Simulation summary

Q: What does r²SCAN give for Sc2Ir5AlB2 (space group Pmmm, orthorhombic)?
A: The net moment is 0.00 μB/atom.

Q: What does r2SCAN+rVV10 give for BiRu2O5 (space group Pnma, orthorhombic)?
A: The energy of formation is -1.16 eV/atom.

Q: What does r2SCAN+rVV10 give for CsSbTe2 (space group R-3m)?
A: The energy of formation is -0.62 eV/atom.

Q: What does r²SCAN give for Li2CoFeAlS5 (space group P1, triclinic)?
A: The volume is 19.5 Å³/atom.

Task: estimate the r²SCAN result for Ti2RuO6 (space group P-421m, tetragonal) (NM calculation).
Answer: volume 10.4 Å³/atom

Task: estimate the r²SCAN result for LaCuZrN2 (space group P4/nmm).
Answer: calculated band gap 0.00 eV

Task: estimate the r²SCAN result for Mn3Fe4Pd (space group P4mm, tetragonal).
Answer: density 7.73 g/cm³, energy above competing phases 125 meV/atom, cohesive energy 4.07 eV/atom and states at Fermi level 0.56 per eV per atom

Q: What does HSE give for Ni7O8 (space group Fm-3m)?
A: The volume is 9.5 Å³/atom.

Q: What does r2SCAN+rVV10 give for GaReI6 (space group P-1, triclinic)?
A: The energy of formation is -0.28 eV/atom.

Q: What does r²SCAN give for W2NiCu (space group P1, triclinic)?
A: The energy of formation is 0.03 eV/atom.

Task: estimate the r²SCAN result for Be15SiB2C6 (space group Pmmn).
Answer: volume 7.2 Å³/atom

Q: What does r²SCAN give for Sc2ZrCu (space group Cmcm, orthorhombic)?
A: The density is 4.90 g/cm³, the energy above competing phases is 59 meV/atom, the cohesive energy is 4.51 eV/atom and the states at Fermi level is 0.91 per eV per atom.